{"compound": "BrF3", "space_group": "Cmc2_1", "method": "PBE+D3(BJ)", "electron effective mass [m_e]": 1.48}
{"compound": "AuAlS2", "space_group": "P4/mmm", "system": "+0.5% biaxial strain in the (010) plane", "method": "rev-vdW-DF2", "mean atomic volume [A^3/atom]": 17.6}
{"compound": "Ni4GeSi3", "space_group": "R3", "method": "LDA (VWN)", "average DOS within approximately ±0.2 eV of the Fermi level [states/eV per atom]": 0.357}
{"compound": "FePSe3", "space_group": "R-3", "method": "r2SCAN+rVV10", "ΔE_f [eV/atom]": -0.15}
{"compound": "Ir2Si", "space_group": "P6_3/mmc", "method": "r2SCAN meta-GGA", "average DOS within approximately ±0.2 eV of the Fermi level [states/eV per atom]": 0.457}
{"compound": "Fe3NiSb4", "space_group": "P2/m", "method": "rSCAN", "magnetic moment [Bohr magnetons per atom]": 0.73}
{"compound": "Ca4MnO6", "space_group": "R-3c", "method": "PBE+U", "lattice parameter a [angstrom]": 9.261, "lattice constant c [angstrom]": 11.21}
{"compound": "La2ScFeO6", "space_group": "P4/mmm", "method": "DFT-LDA", "mean atomic volume [A^3/atom]": 11.6}
{"compound": "HP3-SiS2", "method": "PBE+D3(BJ)", "Hill-averaged shear modulus G_H [GPa]": 21.63, "Young's modulus (Voigt–Reuss–Hill average) [GPa]": 52.62, "elastic stiffness constant C11 [GPa]": 59.53, "elastic stiffness constant C12 [GPa]": -1.57, "elastic stiffness constant C13 [GPa]": 32.11}
{"compound": "theta-Al2O3", "system": "+4.5% shear strain between [010] and [100]", "method": "PET-OMAD-S (machine-learned potential)", "energy relative to the unstrained structure [meV atom⁻¹]": 7.288, "shear stress [GPa]": 5.549}
{"compound": "GeSi2", "space_group": "C2/m", "method": "GW (G0W0@PBE)", "theoretical energy band gap [eV]": 0.88}
{"compound": "RuCoNiSi6", "space_group": "Imm2", "method": "DFT (PBEsol)", "average DOS within approximately ±0.2 eV of the Fermi level [states/eV per atom]": 0.332}
{"compound": "CdTe", "method": "r2SCAN+D4", "Hill-averaged shear modulus G_H [GPa]": 13.93, "Young's modulus (Voigt–Reuss–Hill average) [GPa]": 37.62, "elastic stiffness constant C11 [GPa]": 52.80, "elastic stiffness constant C12 [GPa]": 36.35, "elastic stiffness constant C44 [GPa]": 19.83, "experiment": "shear modulus 14.2 GPa, Young's modulus 37 GPa (zincblende), C11 53.3 GPa (zinc blende), C12 37.4 GPa (zinc blende, 298 K), C44 20.44 GPa (zincblende, 300 K)"}
{"compound": "HfTiS6", "system": "sheet", "method": "DFT (PBE)", "remark": "doubtful", "ionization potential [eV]": 5.74}
{"compound": "SnZn3S2Se2", "system": "nanosheet", "method": "DFT (PBEsol)", "remark": "doubtful", "ionization potential [eV]": 4.93}
{"compound": "CoNi2Si6", "space_group": "I4/mmm", "method": "DFT (PBEsol)", "mean atomic volume [A^3/atom]": 12.7}